DFT results

Within HSE06 ΔSCF on r2SCAN+rVV10 geometries, a W atom (in F5W; bonded to 5 F, and to O of the surface) of the adsorbed product of the step O-H* + WF6 → O-WF5* + HF on α-quartz SiO2(10-10) with 7.6 vicinal silanols per nm² (coverage 0.76 per nm²) (remark: its lab check passed, but had no case like this; its calibration, in a metal, may not carry over; the product may have lower forms; less sure, as electrons probably drifted into a level that the hole pulls down; functionals disagree widely; less sure for a transition metal in a compound) is found to have a core-level W 4f7/2 binding energy (from the vacuum level of the adsorbate-free surface, calibrated to one measured line) of 44.60 eV.

Within r2SCAN ΔSCF on r2SCAN+rVV10 geometries, a W atom (bonded to 5 Cl, and to 2 Mo of the surface) of intact adsorbed WCl5 on bare (110)-oriented molybdenum surface (coverage 0.89 × 10¹⁴ cm⁻²) (remark: its lab check passed, but had no case like this; its calibration, in a metal, may not carry over; at best metastable, as a reacted form is lower; less sure for a transition metal in a compound) is found to have a core-level W 4f7/2 binding energy (from the Fermi level, calibrated to one measured line) of 31.60 eV.